First-principles data

rock-salt ClLi (No. 225), substitutional selenium impurity at the chlorine site (Se_{Cl}), 1 of 27 replaced by PBE+D3 (remark: doubtful: it includes the strain energy of another functional's geometry) => ΔE_sub 3.87 eV
Ca₄GeN₄ (No. 14), substitutional lead impurity at the germanium site (Pb_{Ge}), 1 of 4 replaced by PBEsol => ΔE_sub 3.35 eV